Relaxed structures from a DFT study of these cases, among others:
- the reaction HCl(g) → HCl(surface, split or whole) on AlN(0001), with OH on three in four of the top Al atoms and H2O on the rest, after adsorbing 1.0 HCl per nm²
- the removal of one surface atom as NH3(g) on AlN(0001), with OH on three in four of the top Al atoms and H2O on the rest, after adsorbing 1.0 HCl per nm²
- the reaction HCl(g) → HCl(surface, split or whole) on AlN(0001), with OH on three in four of the top Al atoms and H2O on the rest, after adsorbing 2.0 HCl per nm²
- the removal of one surface atom as NH3(g) on AlN(0001), with OH on three in four of the top Al atoms and H2O on the rest, after adsorbing 2.0 HCl per nm²
- the reaction HCl(g) → HCl(surface, split or whole) on AlN(0001), with OH on three in four of the top Al atoms and H2O on the rest, after adsorbing 4.0 HCl per nm²
- the removal of one surface atom as AlCl3(g) on AlN(0001), with OH on three in four of the top Al atoms and H2O on the rest, after adsorbing 4.0 HCl per nm²
- the removal of one surface atom as NH3(g) on AlN(0001), with OH on three in four of the top Al atoms and H2O on the rest, after adsorbing 4.0 HCl per nm²
- the reaction HCl(g) → HCl(surface, split or whole) on AlN(0001), with OH on three in four of the top Al atoms and H2O on the rest, after adsorbing 6.0 HCl per nm²

They can include metastable forms and reference structures, such as a clean host or a free molecule. Learned potentials proposed many of the starting structures, and made any amorphous part.

The starting surface (Al48H24N48O12), relaxed in r2SCAN+rVV10 with the first 57 atoms held:
132
Lattice="10.7517 0 0 -5.3759 9.3113 0 0 0 31" pbc="T T F"
H 1.787 0.009 2
H -0.886 1.552 2
H 1.787 3.095 2.001
H 7.163 3.113 2
H 4.49 4.656 2.001
H 1.787 6.216 2.001
H 7.163 6.198 2.001
H -0.886 7.76 2.001
H 1.787 9.302 2.001
N 7.169 0.002 3.023
N 4.48 1.552 3.023
N 9.854 1.552 3.022
N 1.793 3.105 3.023
N 7.169 3.102 3.023
N -0.896 4.656 3.023
N 4.478 4.656 3.023
N -3.583 6.209 3.023
N 1.793 6.206 3.023
N -0.898 7.76 3.023
N 4.48 7.759 3.023
N -3.583 9.31 3.023
Al 3.62 0.064 3.588
Al 0.896 1.552 3.617
Al 6.199 1.552 3.587
Al 3.621 3.04 3.587
Al -1.755 3.167 3.588
Al 0.823 4.656 3.587
Al 6.272 4.655 3.618
Al -1.755 6.144 3.587
Al 3.62 6.271 3.587
Al 0.896 7.76 3.617
Al 6.199 7.759 3.587
Al 3.621 9.248 3.588
N 3.584 0 5.482
N 8.96 0 5.482
N 0.896 1.552 5.482
N 6.272 1.552 5.482
N -1.792 3.104 5.482
N 3.584 3.104 5.482
N 0.896 4.656 5.482
N 6.272 4.656 5.482
N -1.792 6.207 5.482
N 3.584 6.207 5.482
N -4.48 7.759 5.482
N 0.896 7.759 5.482
Al 1.792 0 6.071
Al 7.168 0 6.071
Al -0.896 1.552 6.071
Al 4.48 1.552 6.071
Al 1.792 3.104 6.071
Al 7.168 3.104 6.071
Al -0.896 4.656 6.071
Al 4.48 4.656 6.071
Al -3.584 6.207 6.071
Al 1.792 6.207 6.071
Al -0.896 7.759 6.071
Al 4.48 7.759 6.071
N 1.782 0.008 7.947
N 9.848 1.556 7.944
N 7.172 6.197 7.946
N 4.483 7.755 7.947
N 4.484 1.554 7.955
N 1.797 3.105 7.957
N 7.161 3.109 7.951
N -0.883 4.651 7.953
N 4.482 4.654 7.955
N 1.788 6.212 7.962
N -0.896 7.761 7.955
N 1.79 9.305 7.958
Al 3.576 0.01 8.548
Al 0.881 1.565 8.559
Al 6.276 1.556 8.572
Al 3.59 3.103 8.588
Al 8.952 3.11 8.57
Al 0.904 4.653 8.595
Al 6.269 4.657 8.586
Al -1.787 6.194 8.559
Al 3.587 6.207 8.573
Al 6.276 7.749 8.55
Al 0.893 7.758 8.575
Al 3.592 9.307 8.557
N 3.551 0.006 10.429
N 0.858 1.562 10.429
N 8.939 3.118 10.442
N -1.772 6.191 10.432
N 3.588 6.216 10.449
N -4.459 7.747 10.424
N 3.593 9.295 10.433
N 6.287 1.543 10.461
N 3.603 3.09 10.477
N 0.925 4.651 10.494
N 6.268 4.668 10.465
N 0.873 7.768 10.477
Al 1.755 0.011 10.964
Al -0.931 7.758 10.983
Al 1.81 9.308 11.007
Al 4.489 1.525 11.079
Al 9.814 1.562 11.054
Al 1.802 3.071 11.089
Al 7.158 3.119 11.092
Al -0.886 4.636 11.09
Al 4.478 4.667 11.088
Al -3.564 6.206 11.065
Al 1.808 6.218 11.078
Al 4.505 7.754 11.059
O 1.52 0.069 12.798
O 4.53 1.136 12.798
O 9.56 1.481 12.79
O 1.795 2.702 12.812
O 6.928 3.196 12.83
O -0.944 4.505 12.829
O 4.367 4.795 12.833
O -3.371 6.396 12.818
O 1.87 6.482 12.828
O -1.195 7.819 12.807
O 4.703 7.902 12.81
O 2.008 9.066 12.839
H -2.072 7.335 13.023
H 2.016 8.055 13.029
H -4.722 8.903 13.029
H 8.233 0.162 13.14
H 1.514 1.04 13.065
H -1.181 8.777 13.096
H -0.944 2.304 13.236
H -3.105 5.57 13.245
H 4.944 7.065 13.229
H 5.236 1.563 13.296
H 2.534 3.047 13.325
H 5.088 4.356 13.303
H -0.236 4.918 13.332
H 2.601 6.013 13.257
H 7.655 2.873 13.368

The surface at one coverage (Al48ClH25N48O12), relaxed in r2SCAN+rVV10 with the first 57 atoms held:
134
Lattice="10.7517 0 0 -5.3759 9.3113 0 0 0 31" pbc="T T F"
H 1.787 0.009 2
H -0.886 1.552 2
H 1.787 3.095 2.001
H 7.163 3.113 2
H 4.49 4.656 2.001
H 1.787 6.216 2.001
H 7.163 6.198 2.001
H -0.886 7.76 2.001
H 1.787 9.302 2.001
N 7.169 0.002 3.023
N 4.48 1.552 3.023
N 9.854 1.552 3.022
N 1.793 3.105 3.023
N 7.169 3.102 3.023
N -0.896 4.656 3.023
N 4.478 4.656 3.023
N -3.583 6.209 3.023
N 1.793 6.206 3.023
N -0.898 7.76 3.023
N 4.48 7.759 3.023
N -3.583 9.31 3.023
Al 3.62 0.064 3.588
Al 0.896 1.552 3.617
Al 6.199 1.552 3.587
Al 3.621 3.04 3.587
Al -1.755 3.167 3.588
Al 0.823 4.656 3.587
Al 6.272 4.655 3.618
Al -1.755 6.144 3.587
Al 3.62 6.271 3.587
Al 0.896 7.76 3.617
Al 6.199 7.759 3.587
Al 3.621 9.248 3.588
N 3.584 0 5.482
N 8.96 0 5.482
N 0.896 1.552 5.482
N 6.272 1.552 5.482
N -1.792 3.104 5.482
N 3.584 3.104 5.482
N 0.896 4.656 5.482
N 6.272 4.656 5.482
N -1.792 6.207 5.482
N 3.584 6.207 5.482
N -4.48 7.759 5.482
N 0.896 7.759 5.482
Al 1.792 0 6.071
Al 7.168 0 6.071
Al -0.896 1.552 6.071
Al 4.48 1.552 6.071
Al 1.792 3.104 6.071
Al 7.168 3.104 6.071
Al -0.896 4.656 6.071
Al 4.48 4.656 6.071
Al -3.584 6.207 6.071
Al 1.792 6.207 6.071
Al -0.896 7.759 6.071
Al 4.48 7.759 6.071
N -0.895 1.556 7.938
N 4.479 1.55 7.942
N 7.161 3.11 7.948
N -3.59 9.31 7.947
N 1.79 3.107 7.95
N -0.897 4.662 7.961
N 4.489 4.659 7.952
N -3.581 6.204 7.971
N 1.792 6.21 7.96
N -0.893 7.753 7.962
N 4.487 7.757 7.951
N 1.787 9.301 7.95
Al 8.965 0.001 8.546
Al 3.58 0.002 8.559
Al 0.893 1.551 8.554
Al 6.27 1.552 8.55
Al 3.59 3.104 8.55
Al 8.955 3.104 8.559
Al 0.893 4.658 8.576
Al 6.272 4.654 8.592
Al -1.79 6.208 8.601
Al 3.59 6.209 8.574
Al -4.478 7.76 8.583
Al 0.894 7.754 8.587
N 3.57 0.009 10.424
N 8.962 0.01 10.411
N 6.271 1.541 10.421
N 0.892 1.559 10.421
N 3.589 3.101 10.421
N 8.944 3.098 10.423
N 6.273 4.649 10.491
N 0.894 4.652 10.472
N -1.788 6.21 10.516
N 3.6 6.211 10.451
N -4.474 7.765 10.481
N 0.895 7.757 10.487
Al 7.18 0.008 10.989
Al 4.483 1.543 11.045
Al -0.897 1.563 11.044
Al 1.799 3.092 10.986
Al 1.791 0.025 11.06
Al 7.168 3.075 11.065
Al -0.911 4.623 11.082
Al 4.468 4.645 11.071
Al 1.811 6.205 11.08
Al 7.157 6.209 11.084
Al -0.913 7.795 11.086
Al 4.471 7.784 11.068
O 7.407 0.136 12.823
O 1.746 0.343 12.802
O 4.552 1.398 12.79
O -0.852 1.746 12.784
O 7.085 2.785 12.808
O 2.009 2.896 12.816
O -1.01 4.428 12.831
O 4.2 4.53 12.816
O 1.894 6.175 12.835
O -1 8 12.835
O 4.259 8.067 12.786
H 2.001 1.889 13.015
H 7.456 1.108 13.062
H 2.876 3.284 13.096
H -0.854 3.487 13.077
H -0.839 8.94 13.076
H 2.893 8.982 13.066
H -0.261 1.129 13.231
H 5.254 1.924 13.196
H 2.732 5.804 13.153
H 7.631 3.368 13.348
Cl 6.98 6.215 13.271
H 4.962 4.662 13.389
H 4.802 7.602 13.428
H -3.093 9.072 13.351
H -0.564 5.398 13.817
H 0.805 6.196 13.843
H -0.552 7.02 13.827
O -0.118 6.206 14.313

The surface at one coverage (Al48ClH25N48O12), relaxed in r2SCAN+rVV10 with the first 57 atoms held:
134
Lattice="10.7517 0 0 -5.3759 9.3113 0 0 0 31" pbc="T T F"
H 1.787 0.009 2
H -0.886 1.552 2
H 1.787 3.095 2.001
H 7.163 3.113 2
H 4.49 4.656 2.001
H 1.787 6.216 2.001
H 7.163 6.198 2.001
H -0.886 7.76 2.001
H 1.787 9.302 2.001
N 7.169 0.002 3.023
N 4.48 1.552 3.023
N 9.854 1.552 3.022
N 1.793 3.105 3.023
N 7.169 3.102 3.023
N -0.896 4.656 3.023
N 4.478 4.656 3.023
N -3.583 6.209 3.023
N 1.793 6.206 3.023
N -0.898 7.76 3.023
N 4.48 7.759 3.023
N -3.583 9.31 3.023
Al 3.62 0.064 3.588
Al 0.896 1.552 3.617
Al 6.199 1.552 3.587
Al 3.621 3.04 3.587
Al -1.755 3.167 3.588
Al 0.823 4.656 3.587
Al 6.272 4.655 3.618
Al -1.755 6.144 3.587
Al 3.62 6.271 3.587
Al 0.896 7.76 3.617
Al 6.199 7.759 3.587
Al 3.621 9.248 3.588
N 3.584 0 5.482
N 8.96 0 5.482
N 0.896 1.552 5.482
N 6.272 1.552 5.482
N -1.792 3.104 5.482
N 3.584 3.104 5.482
N 0.896 4.656 5.482
N 6.272 4.656 5.482
N -1.792 6.207 5.482
N 3.584 6.207 5.482
N -4.48 7.759 5.482
N 0.896 7.759 5.482
Al 1.792 0 6.071
Al 7.168 0 6.071
Al -0.896 1.552 6.071
Al 4.48 1.552 6.071
Al 1.792 3.104 6.071
Al 7.168 3.104 6.071
Al -0.896 4.656 6.071
Al 4.48 4.656 6.071
Al -3.584 6.207 6.071
Al 1.792 6.207 6.071
Al -0.896 7.759 6.071
Al 4.48 7.759 6.071
N 7.164 0 7.947
N 9.857 1.545 7.949
N 7.167 3.106 7.944
N 4.487 4.653 7.95
N 1.794 6.198 7.949
N 7.163 6.211 7.948
N 1.79 0 7.975
N 4.477 1.558 7.953
N 1.788 3.103 7.959
N -0.891 4.654 7.956
N -0.89 7.765 7.951
N 4.476 7.763 7.955
Al 3.59 0.011 8.549
Al -1.793 6.208 8.546
Al 8.948 0 8.588
Al 0.89 1.556 8.559
Al 6.272 1.555 8.573
Al 3.584 3.111 8.591
Al 8.958 3.096 8.557
Al 0.899 4.655 8.592
Al 6.275 4.652 8.57
Al 3.587 6.201 8.572
Al 0.913 7.752 8.56
Al 6.26 7.757 8.556
N 3.734 0.01 10.443
N 6.281 1.567 10.445
N 0.816 1.663 10.436
N 8.956 3.099 10.427
N 6.298 4.655 10.441
N -1.788 6.213 10.42
N 3.586 6.19 10.44
N 0.924 7.73 10.424
N 8.923 0.001 10.471
N 3.584 3.127 10.469
N 0.884 4.663 10.501
N 6.188 7.64 10.457
H 2.835 0.004 10.917
H 1.284 0.891 10.902
H -4.113 8.433 10.903
Al -0.915 4.638 11.022
Al -0.837 7.715 11.003
Al 4.528 1.623 11.135
Al 9.79 1.554 11.108
Al 1.817 3.138 11.147
Al 7.175 3.102 11.051
Al 4.513 4.67 11.095
Al -3.554 6.162 11.074
Al 1.819 6.197 11.078
Al 4.391 7.744 11.118
Al 1.743 9.306 11.103
O -0.787 1.511 12.836
O 7.421 3.168 12.796
O -1.241 4.678 12.797
O 4.864 4.739 12.792
O 1.964 6.195 12.838
O -3.239 6.429 12.82
O -0.859 7.589 12.789
O 1.359 9.185 12.808
O 4.547 1.578 12.857
O 1.913 2.889 12.852
O 4.326 7.749 12.852
H -2.028 4.046 12.953
H 2.684 6.796 13.128
H -0.068 8.108 13.105
H 6.327 0.658 13.203
H 3.805 2.033 13.278
H 1.114 2.539 13.267
H 6.64 3.454 13.293
H 4.326 8.627 13.255
H 9.203 1.764 13.367
H 4.146 4.841 13.42
H 6.735 6.389 13.396
Al -1.54 6.199 13.756
H 0.989 6.112 13.876
O 0.181 6.149 14.559
H 0.325 5.552 15.298
Cl -2.547 5.965 15.636

The surface at one coverage (Al48Cl2H26N48O12), relaxed in r2SCAN+rVV10 with the first 57 atoms held:
136
Lattice="10.7517 0 0 -5.3759 9.3113 0 0 0 31" pbc="T T F"
H 1.787 0.009 2
H -0.886 1.552 2
H 1.787 3.095 2.001
H 7.163 3.113 2
H 4.49 4.656 2.001
H 1.787 6.216 2.001
H 7.163 6.198 2.001
H -0.886 7.76 2.001
H 1.787 9.302 2.001
N 7.169 0.002 3.023
N 4.48 1.552 3.023
N 9.854 1.552 3.022
N 1.793 3.105 3.023
N 7.169 3.102 3.023
N -0.896 4.656 3.023
N 4.478 4.656 3.023
N -3.583 6.209 3.023
N 1.793 6.206 3.023
N -0.898 7.76 3.023
N 4.48 7.759 3.023
N -3.583 9.31 3.023
Al 3.62 0.064 3.588
Al 0.896 1.552 3.617
Al 6.199 1.552 3.587
Al 3.621 3.04 3.587
Al -1.755 3.167 3.588
Al 0.823 4.656 3.587
Al 6.272 4.655 3.618
Al -1.755 6.144 3.587
Al 3.62 6.271 3.587
Al 0.896 7.76 3.617
Al 6.199 7.759 3.587
Al 3.621 9.248 3.588
N 3.584 0 5.482
N 8.96 0 5.482
N 0.896 1.552 5.482
N 6.272 1.552 5.482
N -1.792 3.104 5.482
N 3.584 3.104 5.482
N 0.896 4.656 5.482
N 6.272 4.656 5.482
N -1.792 6.207 5.482
N 3.584 6.207 5.482
N -4.48 7.759 5.482
N 0.896 7.759 5.482
Al 1.792 0 6.071
Al 7.168 0 6.071
Al -0.896 1.552 6.071
Al 4.48 1.552 6.071
Al 1.792 3.104 6.071
Al 7.168 3.104 6.071
Al -0.896 4.656 6.071
Al 4.48 4.656 6.071
Al -3.584 6.207 6.071
Al 1.792 6.207 6.071
Al -0.896 7.759 6.071
Al 4.48 7.759 6.071
N -0.89 1.547 7.948
N 7.168 3.104 7.94
N -0.889 4.656 7.948
N 1.797 6.215 7.941
N 7.16 6.202 7.949
N -0.898 7.768 7.946
N 1.79 9.305 7.942
N 1.791 0.002 7.983
N 4.473 1.562 7.959
N 1.792 3.098 7.962
N 4.474 4.651 7.961
N 4.488 7.757 7.953
Al 8.962 3.099 8.543
Al -1.793 6.211 8.538
Al 3.59 0.011 8.566
Al 6.272 1.547 8.552
Al 0.89 1.554 8.585
Al 3.577 3.109 8.616
Al 6.264 4.645 8.564
Al 0.911 4.667 8.561
Al 3.584 6.212 8.585
Al 0.897 7.756 8.564
Al 6.271 7.755 8.573
Al 3.582 9.303 8.571
N 6.292 1.554 10.416
N -1.798 3.116 10.418
N 6.275 4.618 10.438
N 0.905 4.699 10.434
N -1.79 6.205 10.407
N 0.886 7.75 10.43
N 3.569 9.299 10.436
N 3.743 0.018 10.458
N 0.799 1.679 10.47
N 3.567 3.119 10.529
N 3.575 6.215 10.46
N 6.223 7.615 10.468
H 2.853 0.042 10.959
H 1.256 0.933 11
Al 7.177 3.088 10.994
Al -0.889 4.654 10.96
H -4.088 8.387 10.971
Al 4.552 1.613 11.125
Al 9.764 1.551 11.104
Al 1.766 3.184 11.142
Al 4.496 4.695 11.121
Al 7.201 6.117 11.059
Al 1.797 6.23 11.084
Al -0.864 7.712 11.052
Al 4.435 7.76 11.14
Al 1.78 9.302 11.063
O -0.877 4.734 12.748
O 4.895 1.642 12.842
O 9.448 1.652 12.83
O 7.298 2.92 12.81
O 1.417 3.38 12.845
O 4.837 4.915 12.81
O -3.262 5.968 12.813
O 1.827 6.409 12.841
O -1.203 7.604 12.823
O 4.501 8.04 12.841
O 1.75 9.178 12.797
H 8.168 2.344 13.008
H 2.01 7.354 13.05
H -0.059 4.24 13.051
H -1.83 8.34 13.083
Cl 1.988 0.249 13.162
H 6.315 0.165 13.225
H 9.405 0.766 13.23
H 6.482 2.488 13.163
H 6.73 5.556 13.268
H 5.338 8.022 13.313
H 1.445 2.573 13.375
H 4.17 5.346 13.353
H 4.157 1.705 13.457
Al -1.604 6.058 13.765
H 0.889 6.22 13.949
O 0.092 6.251 14.621
H 0.277 5.781 15.438
Cl -2.577 5.745 15.65

The surface at one coverage (Al48Cl2H26N48O12), relaxed in r2SCAN+rVV10 with the first 57 atoms held:
136
Lattice="10.7517 0 0 -5.3759 9.3113 0 0 0 31" pbc="T T F"
H 1.787 0.009 2
H -0.886 1.552 2
H 1.787 3.095 2.001
H 7.163 3.113 2
H 4.49 4.656 2.001
H 1.787 6.216 2.001
H 7.163 6.198 2.001
H -0.886 7.76 2.001
H 1.787 9.302 2.001
N 7.169 0.002 3.023
N 4.48 1.552 3.023
N 9.854 1.552 3.022
N 1.793 3.105 3.023
N 7.169 3.102 3.023
N -0.896 4.656 3.023
N 4.478 4.656 3.023
N -3.583 6.209 3.023
N 1.793 6.206 3.023
N -0.898 7.76 3.023
N 4.48 7.759 3.023
N -3.583 9.31 3.023
Al 3.62 0.064 3.588
Al 0.896 1.552 3.617
Al 6.199 1.552 3.587
Al 3.621 3.04 3.587
Al -1.755 3.167 3.588
Al 0.823 4.656 3.587
Al 6.272 4.655 3.618
Al -1.755 6.144 3.587
Al 3.62 6.271 3.587
Al 0.896 7.76 3.617
Al 6.199 7.759 3.587
Al 3.621 9.248 3.588
N 3.584 0 5.482
N 8.96 0 5.482
N 0.896 1.552 5.482
N 6.272 1.552 5.482
N -1.792 3.104 5.482
N 3.584 3.104 5.482
N 0.896 4.656 5.482
N 6.272 4.656 5.482
N -1.792 6.207 5.482
N 3.584 6.207 5.482
N -4.48 7.759 5.482
N 0.896 7.759 5.482
Al 1.792 0 6.071
Al 7.168 0 6.071
Al -0.896 1.552 6.071
Al 4.48 1.552 6.071
Al 1.792 3.104 6.071
Al 7.168 3.104 6.071
Al -0.896 4.656 6.071
Al 4.48 4.656 6.071
Al -3.584 6.207 6.071
Al 1.792 6.207 6.071
Al -0.896 7.759 6.071
Al 4.48 7.759 6.071
N -0.891 1.549 7.945
N 1.795 3.104 7.948
N 1.798 6.219 7.947
N -0.886 7.76 7.942
N 1.787 -0.001 7.965
N 7.163 0.004 7.952
N 4.479 1.557 7.953
N 7.168 3.105 7.953
N -0.894 4.651 7.953
N 4.482 4.651 7.967
N 7.156 6.201 7.952
N 4.476 7.756 7.954
Al 3.588 0.002 8.528
Al -1.794 6.21 8.534
Al 6.261 7.757 8.549
Al 8.955 0.001 8.576
Al 0.895 1.559 8.552
Al 6.271 1.556 8.589
Al 3.58 3.1 8.595
Al 8.958 3.092 8.573
Al 6.271 4.64 8.59
Al 0.909 4.667 8.556
Al 3.583 6.204 8.588
Al 0.907 7.764 8.582
N 8.951 0 10.441
N 0.837 1.687 10.421
N 0.907 4.694 10.424
N -1.8 6.212 10.401
N 6.196 7.637 10.443
N -1.663 9.298 10.398
N 6.269 1.569 10.466
N -1.786 3.101 10.457
N 3.573 3.098 10.493
N 6.276 4.632 10.485
N 3.579 6.189 10.477
N 0.905 7.765 10.464
H 1.29 0.919 10.907
H -4.11 8.428 10.898
H -2.566 9.308 10.859
Al -0.887 4.666 10.953
Al 7.196 6.154 11.046
Al -0.865 7.715 11.043
Al 7.164 0.02 11.106
Al 9.814 1.537 11.127
Al 4.504 1.564 11.127
Al 7.187 3.087 11.131
Al 1.783 3.178 11.121
Al 4.481 4.645 11.082
Al 1.789 6.222 11.11
Al 4.407 7.756 11.118
O -0.875 4.944 12.703
O 7.181 0.222 12.83
O 4.246 1.16 12.791
O -0.692 1.269 12.821
O 1.437 3.144 12.831
O -3.337 6.224 12.803
O -1.12 7.662 12.796
O 7.294 3.012 12.88
O 1.817 6.287 12.87
O 4.43 7.757 12.852
H -0.207 4.384 13.142
H 0.027 1.783 13.216
H 7.339 2.075 13.161
H 2.683 6.542 13.223
H -1.112 8.562 13.185
H 4.636 8.641 13.203
Cl 4.5 4.544 13.255
H 6.616 6.335 13.34
H 2.49 9.06 13.31
H 2.101 3.475 13.442
H 4.574 1.729 13.491
Al -1.72 6.189 13.861
H 7.914 3.923 13.989
H 0.773 6.26 14.026
O -2.406 4.561 14.67
O 0.022 6.137 14.713
H 7.734 4.706 15.399
H 0.12 6.78 15.422
Cl -2.553 7.424 15.504

The surface at one coverage (Al48Cl2H26N48O12), relaxed in r2SCAN+rVV10 with the first 57 atoms held:
136
Lattice="10.7517 0 0 -5.3759 9.3113 0 0 0 31" pbc="T T F"
H 1.787 0.009 2
H -0.886 1.552 2
H 1.787 3.095 2.001
H 7.163 3.113 2
H 4.49 4.656 2.001
H 1.787 6.216 2.001
H 7.163 6.198 2.001
H -0.886 7.76 2.001
H 1.787 9.302 2.001
N 7.169 0.002 3.023
N 4.48 1.552 3.023
N 9.854 1.552 3.022
N 1.793 3.105 3.023
N 7.169 3.102 3.023
N -0.896 4.656 3.023
N 4.478 4.656 3.023
N -3.583 6.209 3.023
N 1.793 6.206 3.023
N -0.898 7.76 3.023
N 4.48 7.759 3.023
N -3.583 9.31 3.023
Al 3.62 0.064 3.588
Al 0.896 1.552 3.617
Al 6.199 1.552 3.587
Al 3.621 3.04 3.587
Al -1.755 3.167 3.588
Al 0.823 4.656 3.587
Al 6.272 4.655 3.618
Al -1.755 6.144 3.587
Al 3.62 6.271 3.587
Al 0.896 7.76 3.617
Al 6.199 7.759 3.587
Al 3.621 9.248 3.588
N 3.584 0 5.482
N 8.96 0 5.482
N 0.896 1.552 5.482
N 6.272 1.552 5.482
N -1.792 3.104 5.482
N 3.584 3.104 5.482
N 0.896 4.656 5.482
N 6.272 4.656 5.482
N -1.792 6.207 5.482
N 3.584 6.207 5.482
N -4.48 7.759 5.482
N 0.896 7.759 5.482
Al 1.792 0 6.071
Al 7.168 0 6.071
Al -0.896 1.552 6.071
Al 4.48 1.552 6.071
Al 1.792 3.104 6.071
Al 7.168 3.104 6.071
Al -0.896 4.656 6.071
Al 4.48 4.656 6.071
Al -3.584 6.207 6.071
Al 1.792 6.207 6.071
Al -0.896 7.759 6.071
Al 4.48 7.759 6.071
N 4.483 1.547 7.949
N 9.858 1.54 7.945
N 7.157 3.096 7.945
N 7.161 6.207 7.944
N -0.889 7.758 7.945
N 1.794 -0.001 7.95
N 7.174 0.005 7.96
N 1.786 3.111 7.957
N -0.892 4.659 7.961
N 4.482 4.652 7.956
N 1.797 6.213 7.96
N 4.473 7.764 7.961
Al 3.583 3.1 8.55
Al 8.957 3.1 8.527
Al -1.798 6.2 8.53
Al 3.588 6.202 8.536
Al 0.908 7.762 8.533
Al 3.59 0.002 8.551
Al 8.962 0.005 8.604
Al 0.894 1.556 8.564
Al 6.267 1.552 8.589
Al 6.272 4.647 8.62
Al 0.894 4.667 8.64
Al 6.268 7.756 8.555
N 0.913 1.506 10.428
N 3.553 2.979 10.432
N 8.905 2.978 10.387
N -1.831 6.309 10.424
N -4.476 7.752 10.439
N 0.875 7.837 10.412
N -1.78 9.291 10.439
N 8.968 0.006 10.521
N 6.265 1.534 10.487
N 1.042 4.584 10.466
N 6.346 4.657 10.452
N 3.755 6.238 10.459
H 4.512 5.553 10.649
H -1.299 3.75 10.767
H 4.106 3.758 10.795
H -1.363 5.495 10.819
H 1.292 6.973 10.765
H 2.905 5.827 10.86
Al 7.127 3.124 11.045
Al 7.122 6.179 11.03
Al -0.887 7.79 11.033
Al -3.566 9.287 10.99
Al 7.183 0.02 11.139
Al 4.495 1.5 11.133
Al -0.847 1.554 11.118
Al 1.788 3.053 11.092
Al 4.537 7.834 11.149
H 0.48 5.062 11.161
O 1.852 0.023 12.803
O 4.234 1.524 12.841
O -0.72 1.974 12.795
O 7.404 3.012 12.799
O -3.394 6.382 12.819
O -0.786 7.516 12.802
O 1.594 8.978 12.839
O 1.745 2.776 12.876
O 4.894 7.829 12.869
H 0.764 2.552 13.028
H -0.023 8.007 13.184
H -4.361 8.988 13.177
O -1.195 4.748 13.328
H 6.577 6.764 13.26
H 6.627 3.232 13.431
H 7.123 0.339 13.509
H 4.199 7.981 13.515
Al 2.701 1.425 13.631
Al -1.726 3.133 13.623
Al -1.794 6.286 13.704
H 4.908 2.691 13.857
O 5.387 3.471 14.239
H 5.542 3.279 15.17
O 2.558 1.429 15.311
Cl 8.572 2.59 15.634
Cl -2.127 7.041 15.645
H 2.712 0.679 15.882

The surface at one coverage (Al48Cl4H28N48O12), relaxed in r2SCAN+rVV10 with the first 57 atoms held:
140
Lattice="10.7517 0 0 -5.3759 9.3113 0 0 0 31" pbc="T T F"
H 1.787 0.009 2
H -0.886 1.552 2
H 1.787 3.095 2.001
H 7.163 3.113 2
H 4.49 4.656 2.001
H 1.787 6.216 2.001
H 7.163 6.198 2.001
H -0.886 7.76 2.001
H 1.787 9.302 2.001
N 7.169 0.002 3.023
N 4.48 1.552 3.023
N 9.854 1.552 3.022
N 1.793 3.105 3.023
N 7.169 3.102 3.023
N -0.896 4.656 3.023
N 4.478 4.656 3.023
N -3.583 6.209 3.023
N 1.793 6.206 3.023
N -0.898 7.76 3.023
N 4.48 7.759 3.023
N -3.583 9.31 3.023
Al 3.62 0.064 3.588
Al 0.896 1.552 3.617
Al 6.199 1.552 3.587
Al 3.621 3.04 3.587
Al -1.755 3.167 3.588
Al 0.823 4.656 3.587
Al 6.272 4.655 3.618
Al -1.755 6.144 3.587
Al 3.62 6.271 3.587
Al 0.896 7.76 3.617
Al 6.199 7.759 3.587
Al 3.621 9.248 3.588
N 3.584 0 5.482
N 8.96 0 5.482
N 0.896 1.552 5.482
N 6.272 1.552 5.482
N -1.792 3.104 5.482
N 3.584 3.104 5.482
N 0.896 4.656 5.482
N 6.272 4.656 5.482
N -1.792 6.207 5.482
N 3.584 6.207 5.482
N -4.48 7.759 5.482
N 0.896 7.759 5.482
Al 1.792 0 6.071
Al 7.168 0 6.071
Al -0.896 1.552 6.071
Al 4.48 1.552 6.071
Al 1.792 3.104 6.071
Al 7.168 3.104 6.071
Al -0.896 4.656 6.071
Al 4.48 4.656 6.071
Al -3.584 6.207 6.071
Al 1.792 6.207 6.071
Al -0.896 7.759 6.071
Al 4.48 7.759 6.071
N 9.856 1.548 7.944
N 4.473 1.554 7.947
N 7.157 3.103 7.94
N -3.577 6.204 7.943
N -0.883 7.762 7.946
N 1.788 -0.001 7.951
N 1.788 3.105 7.95
N -0.887 4.655 7.957
N 4.479 4.661 7.968
N 1.788 6.207 7.969
N 4.478 7.761 7.96
N 1.795 9.31 7.959
Al 8.953 3.099 8.545
Al 8.963 0.006 8.589
Al 6.261 1.55 8.567
Al 0.89 1.555 8.565
Al 3.579 3.106 8.555
Al 0.9 4.647 8.594
Al 6.275 4.658 8.552
Al -1.782 6.214 8.562
Al 3.583 6.213 8.572
Al 6.274 7.749 8.567
Al 0.899 7.766 8.591
Al -1.79 9.306 8.558
N 0.881 1.542 10.432
N 6.241 1.545 10.444
N 3.498 2.986 10.426
N 8.948 3.101 10.402
N 6.427 4.663 10.411
N -1.75 6.223 10.434
N -4.466 7.741 10.448
N -1.801 9.287 10.432
N 8.964 0.028 10.486
N 0.896 4.635 10.515
N 3.506 6.344 10.458
N 0.901 7.784 10.481
H 3.956 3.736 10.951
Al -0.927 4.645 11.012
H 5.56 4.683 10.956
H 3.962 5.59 10.981
Al -3.587 9.306 10.994
Al 7.169 0.023 11.084
Al 4.462 1.488 11.079
Al -0.896 1.591 11.083
Al 1.741 3.05 11.141
Al 7.188 3.069 11.067
Al -3.513 6.235 11.099
Al 1.737 6.227 11.106
Al -0.895 7.773 11.095
Al 4.513 7.824 11.112
O 1.786 0.108 12.757
O 7.113 0.365 12.847
O 4.163 1.482 12.823
O -0.956 1.996 12.762
O 7.078 2.914 12.807
O -1.171 4.569 12.816
O -3.281 6.061 12.82
O -0.886 7.816 12.832
O 1.869 2.852 12.911
O 4.676 7.845 12.853
H 7.043 1.372 13.002
Cl 4.642 4.736 12.993
H -1.224 3.584 13.062
H -2.004 5.094 13.069
H 6.427 3.482 13.248
H 4.662 6.942 13.22
H -4.257 8.867 13.204
H 4.619 2.173 13.332
H 6.697 5.811 13.34
Cl 1.72 6.23 13.262
H -0.155 7.34 13.251
H 2.062 3.653 13.423
H -0.412 1.652 13.498
H 7.701 0.014 13.671
Al 2.549 1.333 13.994
H -1.583 8.523 14.02
H 3.841 8.513 14.162
O 3.139 8.926 14.722
O -2.054 9.055 14.746
H 8.971 0.345 15.163
Cl 0.626 1.164 15.229
Cl 3.606 2.61 15.472
H -1.432 9.254 15.455
